DFT results

Task: estimate the DFT-PBEsol result for BaMg2Au2 (I4/mmm) (-0.75% uniaxial strain along [001]).
Answer: density of states within about 0.2 eV of the Fermi level 0.488 states/eV per atom, energy relative to the unstrained cell 0.213 meV/atom and uniaxial stress, positive in tension -0.332 GPa

Task: estimate the LDA (VWN) result for intermetallic Cu7Fe (Fm-3m) (remark: not the ground state).
Answer: density of states within about 0.2 eV of the Fermi level 0.927 states/eV per atom, spin polarisation near the Fermi level -72.12 % and largest spin moment on one atom 2.331 μB

Q: What does DFT (r2SCAN) give for intermetallic TaVPd (P4mm) (at 1.5 GPa)?
A: The density of states within about 0.2 eV of the Fermi level is 0.866 states/eV per atom.

Q: What does DFT (LDA) give for intermetallic Li2BeSn (F-43m)?
A: The density of states within about 0.2 eV of the Fermi level is 0.027 states/eV per atom.

Task: estimate the DFT-PBEsol result for A15 Nb3Ge (biaxially strained by -1% in the (111) plane) (remark: doubtful: the cells may differ in a second way, such as a distortion that only some of them made, so their differences needn't come from the stated change).
Answer: density of states within about 0.2 eV of the Fermi level 1.294 states/eV per atom, energy relative to the unstrained cell 1.574 meV/atom and mean in-plane stress, positive in tension -2.362 GPa

Task: estimate the OFR2 result for the tantalum gallium selenide Ta2GaSe2 (R-3m) (biaxially strained by -0.75% in the (0001) plane).
Answer: density of states within about 0.2 eV of the Fermi level 0.445 states/eV per atom

Task: estimate the hybrid DFT (HSE06) result for the iron arsenide Fe3As (P63/mmc).
Answer: density of states within about 0.2 eV of the Fermi level 0.299 states/eV per atom, spin polarisation near the Fermi level -27.94 %, largest spin moment on one atom 3.060 μB and energy relative to the Pm-3m structure 69.62 meV/atom

Q: What does DFT (r2SCAN) give for HfAgZn2 (Fm-3m) (on the lattice of LaAgZn2)?
A: The density of states within about 0.2 eV of the Fermi level is 0.494 states/eV per atom, the mean Fermi velocity is 5.561 10⁵ m/s, the shear modulus (Hill average) is 11.12 GPa, the Young's modulus (Hill average) is 29.38 GPa, the elastic constant C11 is 35.44 GPa and the elastic constant C12 is 23.40 GPa.